| Crystal | Case | Functional | Remark | Enthalpy of mixing from the two-dimensional end members Sb2Te3 and Sb2S3 of the same structure type [meV per atom] |
|---|---|---|---|---|
| ordered Sb2Te0.25S2.75 | atomically thin sheet | r2SCAN | doubtful: it includes the strain energy of another functional's geometry | 21.40 |
| Sb2Te2S | atomically thin sheet | PBEsol+D3(BJ) | doubtful: it includes the strain energy of another functional's geometry | 21.41 |
| Sb2TeS2 | atomically thin sheet | HSE06+D3(BJ) | doubtful: it includes the strain energy of another functional's geometry | 28.44 |
| ordered Sb2Te1.75S1.25 | atomically thin sheet | PET-OMAD-S (machine-learned potential) | - | 33.09 |